{"compound": "Sc2MgPd2", "space_group": "No. 71", "method": "r2SCAN", "reflectance at 450 nm [%]": 40, "reflectance at 550 nm [%]": 45, "reflectance at 633 nm [%]": 54, "reflectance at 650 nm [%]": 55}